Simulation summary

| Formula | Symmetry | Method | Result |
|---|---|---|---|
| tetragonal Ti2FeIr2CuGa2 | No. 115 | r2SCAN meta-GGA | computed band gap in the presence of spin-orbit coupling 0.00 eV |
| monoclinic CoInSn4 | No. 15 | r2SCAN meta-GGA | DOS at the Fermi level 0.42 per eV per atom |